First-principles data

DFT (PBEsol) predicts that GeTiO₂Se (space group Pmm2) has a density of 4.945 g/cm³, a mean distance to the nearest neighbour of 2.093 Å, a lattice constant a of 3.769 Å, a lattice constant b of 5.206 Å, a lattice constant c of 3.961 Å and a mean distance from the Ge site to its 2 nearest neighbours of 2.540 Å. DFT-LDA predicts that Lu3In2P5 (space group C2/m) has a density of 7.478 g/cm³, a mean distance to the nearest neighbour of 2.705 Å, a lattice constant a of 12.70 Å, a lattice constant b of 3.870 Å, a lattice constant c of 9.442 Å and a β of the conventional cell of 119.5 °.